When the (100) surface of Sc2Te3 (Fddd) (6.1 Å film) is calculated with mBEEF (remark: doubtful: it includes the strain energy of another functional's geometry), the surface energy γ is 0.62 J/m^2.

When the (100) surface of Rh3NiB2 (C2/m) (16.4 Å film) is calculated with DFT-r2SCAN, the surface energy γ is 2.42 J/m^2.

When the (11-20) surface of Ti2WMoC4 (R3m) (6.1 Å film) is calculated with DFT-PBEsol, the surface energy γ is 3.15 J/m^2.

We ran DFT-PBEsol on MoPt4(110) surface (I4/mmm) (3.9 Å film) and found that its surface energy γ is 2.52 J/m^2.

When the (11-20) surface of BaMnWO6 (P312) (7.6 Å film) is calculated with DFT-HSE06, the surface energy γ is 0.85 J/m^2.

When VMn2Al5(100) surface (I4/mmm) (7.6 Å film) is calculated with SevenNet-0 (machine-learned potential), the surface energy γ is 1.38 J/m^2.

We ran DFT-PBEsol on the (11-20) surface of V3Mo2 (R-3m) (6.3 Å film) and found that its surface energy γ is 3.06 J/m^2.

We ran DFT-HSE06 on AuAgIn4(101) surface (P4/mmm) (15.1 Å film) (remark: doubtful: it includes the strain energy of another functional's geometry) and found that its surface energy γ is 0.62 J/m^2.